Simulation summary

Q: What does LDA give for YSi₂ (P6/mmm)?
A: The DOS within ~0.2 eV of EF is 0.616 states/eV per atom and the average band velocity magnitude at EF is 6.688 10⁵ m/s.

Q: What does r²SCAN give for the (100) Zn₂SrGeSi surface (I4mm) (8.7 Å film) (remark: doubtful)?
A: The DOS within ~0.2 eV of EF is 0.304 states/eV per atom.

Task: estimate the GGA-PBEsol result for the (001) surface of Nb10Mo (C2/m) (12.3 Å film).
Answer: DOS within ~0.2 eV of EF 1.165 states/eV per atom

Q: What does GGA-PBEsol give for Ti₂Si (I4/mcm)?
A: The DOS within ~0.2 eV of EF is 0.508 states/eV per atom.